{"compound": "Sr3GeO", "space_group": "Pnma", "system": "+2.4% uniaxial strain along [010]", "method": "hybrid DFT (HSE06)", "remark": "doubtful: the k-mesh, or the interpolation on it, may be too coarse", "calculated minimum direct band gap [eV]": 0.751}
{"compound": "Sr2Sc2O5 (strontium scandium oxide)", "space_group": "C2/m", "method": "TASK", "calculated minimum direct band gap [eV]": 5.071}
{"compound": "PbBr4 (lead bromide)", "space_group": "C2/c", "system": "P = 8 GPa", "method": "SCAN0", "calculated minimum direct band gap [eV]": 2.591}
{"compound": "Cu2ZnSiS4", "space_group": "Pc", "method": "revPBE0", "calculated minimum direct band gap [eV]": 3.858, "observed": "Cu2ZnSiS4 (wurtz-stannite, Pmn21): smallest direct gap = 3.48 eV (single crystal, E parallel to c, extrapolated to 0 K, piezoreflectance)"}
{"compound": "Bi4O3Te3", "space_group": "R3m", "method": "r2SCAN+D4", "calculated minimum direct band gap [eV]": 1.004}
{"compound": "K2CdTiO4", "space_group": "I-4", "system": "+1.12% shear strain between [001] and [110]", "method": "GW (G0W0 from r2SCAN)", "calculated minimum direct band gap [eV]": 5.102}
{"compound": "AgInSe2", "space_group": "P42/m", "system": "+1% uniaxial strain along [100]", "method": "hybrid DFT (HSE06)", "calculated minimum direct band gap [eV]": 3.556, "directional harmonic mean hole mass ⟨1/mh*⟩⁻¹ [m0]": 1.049, "total energy per atom referenced to zero strain [meV per atom]": 0.052, "applied uniaxial stress (σ > 0 for tension) [GPa]": 0.062, "observed": "unstrained AgInSe2 (chalcopyrite, I-42d): band gap = 1.2 eV (direct)"}
{"compound": "Na2SeS", "space_group": "P63mc", "system": "ε_biax = +0.8% in the (10-10) plane", "method": "hybrid DFT (HSE06)", "calculated minimum direct band gap [eV]": 1.838, "directional harmonic mean hole mass ⟨1/mh*⟩⁻¹ [m0]": 0.902, "total energy per atom referenced to zero strain [meV per atom]": 0.325, "mean in-plane normal stress in the tension-positive convention [GPa]": 0.390}
{"compound": "CH3F2NOS", "space_group": "P-1", "method": "r2SCAN+D3(BJ)", "calculated minimum direct band gap [eV]": 5.728}
{"compound": "Ge4Sb2S7", "space_group": "R-3m", "system": "-3% [1-100] uniaxial strain", "method": "hybrid DFT (HSE06)", "calculated minimum direct band gap [eV]": 0.490}
{"compound": "ScSiSe3", "space_group": "R-3", "system": "+4.5% biaxial strain in the (0001) plane", "method": "GLLB-SC", "calculated minimum direct band gap [eV]": 2.721}
{"compound": "Al4ZrTi2O12 (aluminum zirconium titanium oxide)", "space_group": "R-3", "system": "-3% [11-20] uniaxial strain", "method": "hybrid DFT (HSE06)", "calculated minimum direct band gap [eV]": 5.043}